According to MACE-MPA-0 (machine-learned potential), orthorhombic Hf₄ZrCN₄ (Imm2, no. 44) (-2.4% isotropic strain within the (001) plane) has a volume of 12 Å³/atom.